Simulation summary

When 4H-SiC (P63mc) with Ti on 6.25% of the C sites (3.0×10²¹ cm⁻³) (periodic array of neutral dopants, site beside 4 Si (quasi-cubic), at the undoped r2SCAN lattice, site symmetry m, no spin-orbit coupling) is calculated with HSE06 on r2SCAN geometries (remark: not checked against measurements; the structure may be peculiar to so small a cell), the calculated mean energy of the third-lowest Ti d level in the gap (above the valence band edge) is 2.57 eV, the calculated bottom of the third-lowest Ti d level in the gap (above the valence band edge) is 2.55 eV, the calculated top of the third-lowest Ti d level in the gap (above the valence band edge) is 2.62 eV, the filling of the third-lowest Ti d level in the gap is 100 % and the share on Ti of the third-lowest Ti d level in the gap is 54 %.